First-principles data

1. gas-phase formation of Hf(OH)₃Cl and HCl from Hf(OH)₂Cl₂ and H₂O by protonolysis: ωB97X-D3(BJ) Hf–Cl bond distance (reacting bond, first reactant) 2.35 Å, Mayer bond order (MBO) of the reactive Hf–Cl bond in the first reactant 1.05, Hirshfeld partial charge on the Hf atom of the first reactant 0.78 e, R_H–O (reacting bond in reactant 2) 0.96 Å, second-reactant Mayer bond order for the H–O bond that undergoes reaction 1.00